DFT results

According to DFT-PBEsol, NaCl-type ScS (remark: without LO-TO splitting) has an ω$_{max}$(Γ) of 326 cm-1.
According to DFT-HSE06, Mg4ZnGa [P4/mmm] has a calculated band gap of 0.00 eV.
At the HISS level, BrF$_{5}$ [Cmc2$_{1}$] shows a calculated minimum vertical band gap of 6.169 eV.
At the DFT-HSE06 level, PtTi [Cmcm] (remark: doubtful: it includes the strain energy of another functional's geometry) shows an E$_{f}$ of -1.05 eV/atom.
At the DFT-PBEsol level, NiPtTe10 [C2/m] shows an E$_{f}$ of -0.14 eV/atom.
At the PET-OMat-S (machine-learned potential) level, Bi$_{3}$Cd$_{4}$Na$_{2}$K$_{2}$As [I4mm] shows an E$_{f}$ of -0.27 eV/atom.
At the DFT-PBEsol level, Cs2AsOF5 [I4mm] shows a compression modulus of 17 GPa.
According to DFT-HSE06, HfZrPd3Ag [Imm2] has an average volume per atom of 17.4 Å^3/atom.
According to DFT-PBEsol, Cd2HgZnTe4 [P3m1] (+4.5% shear strain between [0001] and [11-20]) has a lowest zone-center optical phonon frequency (negative if imaginary) of 19.32 cm-1.
According to PET-OMAD-S (machine-learned potential), MgSrGe [Pnma] has an E$_{f}$ of -0.57 eV/atom.
At the DFT-r2SCAN level, BiTlF6 [R-3] (remark: doubtful: it relaxed to a cell whose proportions differ from the given one's by over 8%) shows an average volume per atom of 17.5 Å^3/atom.
According to DFT-r2SCAN, InHg$_{2}$CuTe$_{4}$ [Cm] (biaxially strained by +3.6% in the (010) plane) (remark: without LO-TO splitting) has an ω$_{max}$(Γ) of 158 cm-1.